Calculated properties

Calculations on neutral hydrogen at an interstitial site (H$_{i}$) in CaBi$_{2}$O$_{6}$ [P4$_{2}$/mnm, no. 136] (36-atom cell, from the pure elements) with MACE-MPA-0 (machine-learned potential) yield a ΔE$_{f}$ of -2.16 eV.
Calculations on neutral interstitial germanium (Ge$_{i}$) in Ge$_{2}$C [I4$_{1}$/amd, no. 141] (30-atom cell, C-rich) with r2SCAN yield a ΔE$_{f}$ of 2.00 eV.